Simulation summary

formula  case  functional  remark  reactant adsorption energy (negative if bound) [eV]
amorphous Si2N2O with 1.7 × 10¹⁴ NH2/cm², 3.4 × 10¹⁴ OH/cm² and 3.4 × 10¹⁴ NH/cm²  etch step (*N)(*O)2SiF + H2O(g) → (*O)2SiF(OH) + *NH (H2O breaking the Si-N back bond), at the Si that starts bonded to F at 1.59, O at 1.62, O at 1.62 and N at 1.70 Å, whose 1.70 Å bond breaks, 1.18 nm² cell  r2SCAN+rVV10  not checked against measurements; one patch of a glass that a learned potential made; one site of one small amorphous model; the surface is metastable, as it has a lower form  -0.84